Computed values

Q: What does DD-PBE0 on HSE06 geometries give for the complex formed by the Ge vacancy and an As atom occupying a Ge lattice site in tetragonal germanium(IV) oxide (charge -2, spin 1/2, about C1 symmetry)?
A: The N↑ − N↓ summed over all As atoms is 0.00 electrons, the N↑ − N↓ summed over all Ge atoms is -0.02 electrons and the N↑ − N↓ summed over all O atoms is 1.02 electrons.

Q: What does r2SCAN on HSE06 geometries give for the complex formed by a F interstitial and an As atom occupying a N lattice site in GaN (gallium mononitride) (charge 0, spin 1/2, about Cs symmetry) (remark: this charge is never the stable one)?
A: The N↑ − N↓ summed over all As atoms is 0.36 electrons, the N↑ − N↓ summed over all F atoms is 0.12 electrons, the N↑ − N↓ summed over all Ga atoms is 0.19 electrons and the N↑ − N↓ summed over all N atoms is 0.33 electrons.